- SiH2I2 on the silanol-free α-quartz SiO2(0001) surface terminated by Si–O–Si bridges, coverage 0.70 per nm², intact: r2SCAN+rVV10 shortest nonbonded Si···O distance between adsorbate Si and surface O 3.27 Å, largest change in I-Si bond length on adsorption 0.007 Å, largest change in Si-H bond length on adsorption -0.002 Å
- SiH4(ads) on TiN(111) with oxygen termination (1 ML, next nitrogen sites) and an H:O ratio of 1:3 in the terminating layer, H being bound to O, coverage 1.08 per nm², intact: r2SCAN+rVV10 (remark: an idealized termination) shortest nonbonded Si···O distance between adsorbate Si and surface O 2.93 Å, largest change in Si-H bond length on adsorption 0.005 Å